First-principles data

According to DFT-HSE06, ZrRuO4 (I4_1md) has a V/N of 11.7 Å³ per atom.
At the DFT-r2SCAN level, CaSnSb2S6 (C2/c) shows an E_form of -0.69 eV/atom.
At the r2SCAN+rVV10 level, the (001) surface of C13Sb2H2Br6 (P-1) shows a surface energy γ of 0.13 J m⁻².
At the DFT-r2SCAN level, CaZr5C3 (P-3m1) (remark: the magnetic order is undecided) shows a site magnetic moment (max.) of 0.13 μB, a Js of 0.02 T and an absolute spin polarisation at the Fermi level of 10 %.
At the DFT-r2SCAN level, Ba2SmMgN3 (P3m1) (remark: 4f moments left out; the magnetic order is undecided) shows a magnetic moment of 0.02 μB/atom.
At the DFT-r2SCAN level, KSrNi2Ti8N12 (C2/m) shows an incompressibility of 204 GPa.
At the DFT-r2SCAN level, VCr2As3 (P6_3/mcm) shows a site magnetic moment (max.) of 2.76 μB, a Js of 0.00 T, an absolute spin polarisation at the Fermi level of 0.00 % and an energy of the lowest non-ferromagnetic order relative to the ferromagnetic state of -36 meV per magnetic atom.
According to DFT-r2SCAN, the Bi2Ir2O7(100) surface (Fd-3m) has a surface energy γ of 1.31 J m⁻².
At the r2SCAN+U level, K2Mn7Fe4O20(OH)2 (P1) shows a magnetic moment of 0.30 μB/atom.
According to DFT-r2SCAN, Ta2MoFe6 (P6_3/mmc) has an E_form of -0.03 eV/atom.
At the r2SCAN+D4 level, TiIBr (P3m1) shows a calculated energy gap of 0.84 eV.
At the r2SCAN+rVV10 level, Bi3InTe6 (C2/m) shows a V/N of 34.1 Å³ per atom.
At the DFT-r2SCAN level, Zn4MoN4 (P-43m) shows a magnetic moment of 0.00 μB/atom.
According to DFT-r2SCAN, Ba3B2 (Cmcm) has a calculated energy gap of 0.00 eV.
At the r2SCAN+rVV10 level, Rb2LiSc3S6 (R-3m) shows a V/N of 21.9 Å³ per atom.
At the DFT-r2SCAN level, AgTiNbO5 (P21/c) shows a ρ_calc of 5.00 g cm⁻³, a decomposition energy (negative if stable) of 25 meV per atom and a cohesive energy Ec of 6.05 eV/atom.
At the DFT-r2SCAN level, tetragonal CsN3 (I4/mcm) (spin polarisation off) shows a ρ_calc of 3.33 g cm⁻³ and a cohesive energy Ec of 3.95 eV/atom. As measured, CsN3 (I4/mcm) has a density of 3.5 g/cm³ (approximate).
According to DFT-r2SCAN, Lu2Fe3CoSi4 (P4/nmm) has a G of 80 GPa and a modulus of elasticity of 201 GPa.
According to DFT-r2SCAN, Nb2V5O10 (P-1) has a G of 62 GPa and a modulus of elasticity of 152 GPa.
At the DFT-r2SCAN level, AlSi (I4/mmm) shows an E_form of 0.31 eV/atom.
At the DFT-r2SCAN level, Sc5C2 (P2_1/m) shows a ρ_calc of 3.15 g cm⁻³, a decomposition energy (negative if stable) of 17 meV per atom, a cohesive energy Ec of 5.53 eV/atom and a DOS(EF) of 0.62 per eV per atom.
According to DFT-HSE06, KSbN2 (I-42d) has a calculated energy gap of 2.83 eV.
According to DFT-r2SCAN, Sm2MoMn3Ge4 (P-4m2) (remark: 4f moments left out) has a net magnetic moment per magnetic atom with unconstrained spin directions of 1.34 μB and a magnetisation with non-collinear order allowed of 0.25 T.
According to DFT-PBEsol, the LaCr2Th2N6(103) surface (I4/mmm) has a surface energy γ of 1.62 J m⁻².
At the DFT-PBEsol level, ScTiOsAu (P4/nmm) shows a G of 46 GPa and a modulus of elasticity of 126 GPa.
According to DFT-r2SCAN, the (110) surface of ZrRuSb (F-43m) has an electron work function of 3.91 eV.
According to DFT-r2SCAN, BeCN2 (Cc) has a G of 154 GPa and a modulus of elasticity of 372 GPa.
According to r2SCAN+rVV10, La2CoTiS5 (P2_1/c) has an E_form of -1.90 eV/atom.
At the r2SCAN+U+rVV10 level, AgV5O13 (C2/m) (spin polarisation off) shows a calculated energy gap of 0.96 eV.
According to DFT-r2SCAN, LaNiMn2N3 (Cmcm) has a calculated energy gap of 0.00 eV.
According to DFT-r2SCAN, PtGe2O6 (P4_2/mnm) (spin polarisation off) has a ρ_calc of 8.18 g cm⁻³ and a cohesive energy Ec of 4.81 eV/atom.
According to r2SCAN+U, the (301) surface of Mn4PtAl2B4O12 (I-42m) (remark: may be polar) has a surface energy γ of 1.14 J m⁻².